With r2SCAN meta-GGA, we obtain for HfTi₅Zn₄ (No. 123) a volume of 16 Å^3/atom.
Calculations on Na₂Cu(SeO₄)₂ (No. 2) with r2SCAN+U yield a TCW of 3.3 K.
Calculations on Sc₄Ni₃Ga₁₆ (No. 123) with r2SCAN meta-GGA yield a DOS(EF) of 0.26 per eV per atom.
With r2SCAN meta-GGA, we obtain for Pd₄AuIn (No. 12) a D(EF) with spin-orbit interaction of 0.37 per eV per atom.
Calculations on Sr2MgPd4Sb3 (P-4m2) with r2SCAN meta-GGA yield an elastic stiffness constant C11 of 126 GPa, an elastic stiffness constant C12 of 37.9 GPa, an elastic stiffness constant C13 of 71.5 GPa, an elastic stiffness constant C33 of 112 GPa and an elastic stiffness constant C66 of 21.5 GPa.
Calculations on Ta₆PtGa (No. 200) with r2SCAN meta-GGA yield an unscreened free-carrier plasma energy ħω_p of 3.51 eV, a lowest plasmon energy of 20.83 eV, a Q_LSP (−ε′/ε″) at 633 nm of 0.08, a solar absorptance αs (opaque) of 37 %, a luminous transmittance of a 10 nm thick film of 14 % and a mean ε2 over 800–2500 nm (interband only, no Drude term) of 45.
Calculations on Y3MnInS7 (P63) with r2SCAN shifted to the HSE06 gap yield a direct-transition absorption onset at α = 1 × 10⁴ cm⁻¹ of 3.02 eV, a calculated absorption onset energy minus bandgap of 0.11 eV, a direct-transition absorption onset at α = 10 × 10⁴ cm⁻¹ of 3.90 eV, a 589 nm absorption coefficient due to k-conserving transitions of 0.00 per μm and an ideal PCE at 0.5 μm absorber thickness (direct transitions only) of 4.1 %.
Calculations on Sr₃Zn₂Sn₄ (No. 12) with r2SCAN meta-GGA yield an imaginary part of the interband dielectric function at 3 eV of 13 and an imaginary part of the interband dielectric function at 5 eV of 5.5.
Calculations on TaBr₂Cl₂ (No. 71) with r2SCAN with spin–orbit coupling yield a SOC-induced valence-band spin splitting of 0.00 meV, a valence-band linear Rashba/Dresselhaus spin-splitting coefficient of 0.00 eV Å, a spin-orbit-induced spin splitting in the conduction band of 0.00 meV and a k-linear conduction-band spin-splitting coefficient of 0.00 eV Å.
Calculations on Cu₂Fe₃P₆TeO₂₄ (No. 1) with r2SCAN+U yield a P–O nearest-neighbor distance of 1.48 Å, a Fe–O nearest-neighbor distance of 1.90 Å, a Te–O nearest-neighbor distance of 1.90 Å and a Cu–O nearest-neighbor distance of 1.91 Å.
With HSE06 hybrid DFT, we obtain for CsNaFe₂I₈ (No. 147) a calculated smallest valence-to-conduction band separation at the same k-point of 2.38 eV and a calculated SOC-corrected band gap of 2.17 eV.
Calculations on TaMoC (P3m1) with r2SCAN meta-GGA yield a size of the Mo NMR quadrupolar coupling CQ of 3.66 MHz, a Mo NQR frequency ν_NQR (highest line) of 1.10 MHz, a C-site Vzz of -0.16 ×10²¹ V/m² and an electric field gradient asymmetry η at the carbon nucleus of 0.00.